Simulation summary

Cu2MgGeTe4 [I-42m, tetragonal], temperature: 300, mass of: Mg, mass: 112.4 / Boltzmann equation in PET-MAD, on a structure that the potential relaxed and DFT didn't, with Mg's mass set to 112.4 / relative coherence contribution to the lattice thermal conductivity at 300 K (BTE, machine-learned potential, mass of one element modified): 1.50 % / relative contribution of four-phonon processes to the scattering of heat-carrying modes at 300 K, from the Boltzmann transport equation with a machine-learned potential and one element's atomic mass modified: 14.0 % / Λ50 at 300 K (phonon BTE, MLIP, mass of one element changed): 114.3 nm / a-axis phonon thermal conductivity κph at T = 300 K (Boltzmann transport, machine-learned force field, one element's mass artificially changed): 6.17 W m-1 K-1 / κL along b at 300 K (BTE, MLIP, one element's mass modified): 6.17 W m-1 K-1 / c-axis κL at 300 K (MLIP, phonon BTE, one element's mass modified): 5.50 W m-1 K-1
InAlO3 [P63/mmc, hexagonal], temperature: 300, grain: 20, mass of: In, mass: 69.7 / Boltzmann equation in PET-MAD, on a structure that the potential relaxed and DFT didn't, with In's mass set to 69.7 / relative coherence contribution to the lattice thermal conductivity at 300 K (BTE, machine-learned potential, mass of one element modified): 1.10 % / relative contribution of four-phonon processes to the scattering of heat-carrying modes at 300 K, from the Boltzmann transport equation with a machine-learned potential and one element's atomic mass modified: 2.4 % / Λ50 at 300 K (phonon BTE, MLIP, mass of one element changed): 83.0 nm / a-axis phonon thermal conductivity κph at T = 300 K (Boltzmann transport, machine-learned force field, one element's mass artificially changed): 36.22 W m-1 K-1 / κL along b at 300 K (BTE, MLIP, one element's mass modified): 36.22 W m-1 K-1 / c-axis κL at 300 K (MLIP, phonon BTE, one element's mass modified): 26.55 W m-1 K-1
K2NaLiSi4 [P21/c], temperature: 300, mass of: Na, mass: 39.1 / Boltzmann equation in PET-MAD, on a structure that the potential relaxed and DFT didn't, with Na's mass set to 39.1 / relative coherence contribution to the lattice thermal conductivity at 300 K (BTE, machine-learned potential, mass of one element modified): 30.00 % / relative contribution of four-phonon processes to the scattering of heat-carrying modes at 300 K, from the Boltzmann transport equation with a machine-learned potential and one element's atomic mass modified: 10.0 % / Λ50 at 300 K (phonon BTE, MLIP, mass of one element changed): 9.8 nm / a-axis phonon thermal conductivity κph at T = 300 K (Boltzmann transport, machine-learned force field, one element's mass artificially changed): 0.63 W m-1 K-1 / κL along b at 300 K (BTE, MLIP, one element's mass modified): 0.75 W m-1 K-1 / c-axis κL at 300 K (MLIP, phonon BTE, one element's mass modified): 0.79 W m-1 K-1
CdInPS [P3m1, trigonal], temperature: 300, mass of: Cd, mass: 200.6 / Boltzmann equation in PET-MAD, on a structure that the potential relaxed and DFT didn't, with Cd's mass set to 200.6 / relative coherence contribution to the lattice thermal conductivity at 300 K (BTE, machine-learned potential, mass of one element modified): 0.17 % / relative contribution of four-phonon processes to the scattering of heat-carrying modes at 300 K, from the Boltzmann transport equation with a machine-learned potential and one element's atomic mass modified: 19.7 % / Λ50 at 300 K (phonon BTE, MLIP, mass of one element changed): 104.0 nm / a-axis phonon thermal conductivity κph at T = 300 K (Boltzmann transport, machine-learned force field, one element's mass artificially changed): 14.36 W m-1 K-1 / κL along b at 300 K (BTE, MLIP, one element's mass modified): 14.36 W m-1 K-1 / c-axis κL at 300 K (MLIP, phonon BTE, one element's mass modified): 11.23 W m-1 K-1
BiCuO2 [P21/m], temperature: 300, mass of: Bi, mass: 75.0 / Boltzmann equation in PET-MAD, on a structure that the potential relaxed and DFT didn't, with Bi's mass set to 75 / relative coherence contribution to the lattice thermal conductivity at 300 K (BTE, machine-learned potential, mass of one element modified): 5.32 % / relative contribution of four-phonon processes to the scattering of heat-carrying modes at 300 K, from the Boltzmann transport equation with a machine-learned potential and one element's atomic mass modified: 8.4 % / Λ50 at 300 K (phonon BTE, MLIP, mass of one element changed): 30.8 nm / a-axis phonon thermal conductivity κph at T = 300 K (Boltzmann transport, machine-learned force field, one element's mass artificially changed): 5.69 W m-1 K-1 / κL along b at 300 K (BTE, MLIP, one element's mass modified): 6.29 W m-1 K-1 / c-axis κL at 300 K (MLIP, phonon BTE, one element's mass modified): 3.92 W m-1 K-1